Simulation summary

| crystal | space group | system | theory | remark | result |
|---|---|---|---|---|---|
| Zn$_{3}$Cd$_{2}$O$_{5}$ | Imm2 | substitutional Ga impurity at the Cd site (Ga$_{Cd}$), 1 in 6 | PBEsol+D3 | - | calculated energy separation between the highest filled and lowest empty states 0.000 eV |
| titanite-type CaGe2O5 | C2/c | P substituting for Ge (6-fold site), 1 in 8 | BEEF-vdW | - | calculated energy separation between the highest filled and lowest empty states 0.000 eV |
| carbon | R-3m | substitutional Ge impurity (Ge$_{C}$) (site 2 of 2), 1 in 52 | vdW-DF3-opt2 | - | calculated energy separation between the highest filled and lowest empty states 0.000 eV |
| Ga$_{2}$In$_{2}$S$_{5}$Se | C2 | neutral S-site vacancy (V$_{S}$) (site 2 of 3), 30-atom cell | LDA | - | calculated energy separation between the highest filled and lowest empty states 0.000 eV |
| ilmenite NiTiO3 | R-3 | Sn substituting for Ni, 25% Sn | LDA | not the ground state | calculated energy separation between the highest filled and lowest empty states 0.000 eV |
| AlGa$_{6}$CN$_{6}$ | C2 | middle pair | HSE06 | - | calculated energy separation between the highest filled and lowest empty states 0.000 eV |
| magnesium orthosilicate | I-42d | substitutional N impurity at the O site (N$_{O}$), 1 in 24 | v2-sregTM | - | calculated energy separation between the highest filled and lowest empty states 1.767 eV |
| HgCuAgGeSe$_{4}$ | I-4 | neutral Se-site vacancy (V$_{Se}$), 32-atom cell | r2SCAN | - | calculated energy separation between the highest filled and lowest empty states 0.193 eV |
| CaCuW2O8 | P-1 | P substituting for O (site 4 of 4), 1 in 32 | r2SCANh | - | calculated energy separation between the highest filled and lowest empty states 1.435 eV; total spin magnetic moment of the cell 3 Bohr magnetons; maximum local spin moment 0.744 Bohr magnetons |
| 24R-silicon carbide | - | substitutional Se impurity at the C site (Se$_{C}$) (site 7 of 8), 12.5% Se | HSE06 | - | calculated energy separation between the highest filled and lowest empty states 0.000 eV |
| Ag$_{2}$BaSiSe$_{2}$Te$_{2}$ | Fmm2 | - | PBEsol | - | calculated energy separation between the highest filled and lowest empty states 0.199 eV |
| SnHg$_{2}$GeAs$_{4}$ | I-4 | substitutional Zn impurity at the Hg site (Zn$_{Hg}$) (site 1 of 2), 1 in 8 | r2SCANh | doubtful: the k-points may have missed a band edge, or a crossing of bands | calculated energy separation between the highest filled and lowest empty states 0.020 eV |
| PbCdO$_{3}$ | R-3 | - | PBEsol | - | calculated energy separation between the highest filled and lowest empty states 0.000 eV |
| VTiHf$_{2}$O$_{8}$ | Pmmm | neutral Ti-on-Hf antisite defect (Ti$_{Hf}$) (site 2 of 2), 36-atom cell | HSE12s | - | calculated energy separation between the highest filled and lowest empty states 3.045 eV; total spin magnetic moment of the cell 3 Bohr magnetons; maximum local spin moment 0.921 Bohr magnetons |
| Li3H3N2 | Pm | neutral N vacancy (4-fold site), 32-atom cell | PBEsol | - | calculated energy separation between the highest filled and lowest empty states 0.000 eV |
| V$_{2}$AgNaO$_{4}$F$_{4}$ | P2/c | neutral Cu interstitial (Cu$_{i}$), 48-atom cell | HSE06 | - | calculated energy separation between the highest filled and lowest empty states 0.397 eV; total spin magnetic moment of the cell 1 Bohr magnetons; maximum local spin moment 0.559 Bohr magnetons |
| TiCr$_{2}$O$_{4}$ | C2/c | neutral Ti-on-Cr antisite defect (Ti$_{Cr}$), 28-atom cell | BEEF-vdW | - | calculated energy separation between the highest filled and lowest empty states 0.072 eV |
| Ga$_{3}$InTe$_{3}$Se | P3m1 | substitutional Bi impurity at the Se site (Bi$_{Se}$), 1 in 4 | LDA | - | calculated energy separation between the highest filled and lowest empty states 0.000 eV |
| CaF2 | Fm-3m | Ni substituting for Ca, 1 in 8 | HSE06 | - | calculated energy separation between the highest filled and lowest empty states 4.206 eV; total spin magnetic moment of the cell 2 Bohr magnetons; maximum local spin moment 1.858 Bohr magnetons |
| Ga$_{2}$InP$_{3}$ | P3m1 | substitutional Si impurity at the Ga site (Si$_{Ga}$) (site 3 of 4), 1 in 12 | HSE06 | - | calculated energy separation between the highest filled and lowest empty states 0.000 eV |
| FeK$_{2}$O$_{6}$I | Fm-3m | neutral O-site vacancy (V$_{O}$), 40-atom cell | r2SCAN-L | not the ground state; doubtful: the moment doesn't fit the electron count, so bands are partly filled on this k-mesh | calculated energy separation between the highest filled and lowest empty states 0.000 eV |
| MoW$_{3}$S$_{5}$Te$_{3}$ | P3m1 | substitutional Bi impurity at the Te site (Bi$_{Te}$) (site 1 of 3), 1 in 9 | optB88-vdW | - | calculated energy separation between the highest filled and lowest empty states 0.000 eV |
| Cu2GeSeTe2 | Cm | Pb substituting for Cu, 1 in 12 | PBEsol | - | calculated energy separation between the highest filled and lowest empty states 0.000 eV |
| VTiO$_{3}$ | R-3 | substitutional Zr impurity at the Ti site (Zr$_{Ti}$), 1 in 8 | PBEsol | - | calculated energy separation between the highest filled and lowest empty states 0.126 eV |
| Ga$_{8}$As$_{5}$Sb$_{3}$ | Pmm2 | neutral As-site vacancy (V$_{As}$) (site 3 of 4), 32-atom cell | PBEsol | - | calculated energy separation between the highest filled and lowest empty states 0.000 eV |
| NiCN2 | Cmcm | As substituting for N, 1 in 16 | r2SCAN | - | calculated energy separation between the highest filled and lowest empty states 0.834 eV |
| chalcopyrite cadmium silicon arsenide | I-42d | substitutional Rh impurity at the Si site (Rh$_{Si}$), 1 in 8 | PBEsol | - | calculated energy separation between the highest filled and lowest empty states 0.000 eV |
| HNiOF | R3m | neutral H vacancy, 28-atom cell | DD-PBE0 | - | calculated energy separation between the highest filled and lowest empty states 3.049 eV; total spin magnetic moment of the cell 15 Bohr magnetons; maximum local spin moment 1.805 Bohr magnetons |
| ZnCd$_{5}$S$_{5}$Te | P3m1 | substitutional In impurity at the Cd site (In$_{Cd}$) (site 1 of 5), 1 in 20 | r2SCAN | - | calculated energy separation between the highest filled and lowest empty states 0.000 eV |
| ScGaAl2N4 | Cmmm | Ge substituting for Ga, 1 in 4 | RS-DDH | - | calculated energy separation between the highest filled and lowest empty states 0.000 eV |
| chalcopyrite magnesium silicon phosphide | - | substitutional Nb impurity at the Si site (Nb$_{Si}$), 1 in 10 | HSE06 | - | calculated energy separation between the highest filled and lowest empty states 1.390 eV; total spin magnetic moment of the cell 1 Bohr magnetons; maximum local spin moment 0.688 Bohr magnetons |
| Al$_{3}$NP$_{2}$ | Imm2 | substitutional Ge impurity at the N site (Ge$_{N}$), 1 in 9 | HSE06 | - | calculated energy separation between the highest filled and lowest empty states 0.000 eV; total spin magnetic moment of the cell 1 Bohr magnetons; maximum local spin moment 0.278 Bohr magnetons |